Computed values

Task: estimate the optB88-vdW//rev-vdW-DF2 result for an adlayer of NiCp on Ni(111) (simulation cell of 1.32 nm² in the surface plane) (remark: not checked against measurements).
Answer: average formation energy per adsorbed species at 0.8 per square nanometre, referred to solid nickel and the gases CH4 and H2 5.13 eV, average formation energy per adsorbed species at 1.5 per square nanometre, referred to solid nickel and the gases CH4 and H2 5.13 eV, average formation energy per adsorbed species at 3.0 per square nanometre, referred to solid nickel and the gases CH4 and H2 5.11 eV, average formation energy per adsorbed species at 3.8 per square nanometre, referred to solid nickel and the gases CH4 and H2 5.37 eV, average formation energy per adsorbed species at 4.5 per square nanometre, referred to solid nickel and the gases CH4 and H2 5.64 eV and average formation energy per adsorbed species at 5.3 per square nanometre, referred to solid nickel and the gases CH4 and H2 5.87 eV

Task: estimate the RPBE//rev-vdW-DF2 result for an adlayer of NH on Mo(321) (1.11 nm² cell).
Answer: mean formation energy per adsorbate at 12.6 per nm², against NH3(g) and H2(g) -0.50 eV, mean formation energy per adsorbate at 14.4 per nm², against NH3(g) and H2(g) -0.45 eV and mean formation energy per adsorbate at 16.2 per nm², against NH3(g) and H2(g) -0.39 eV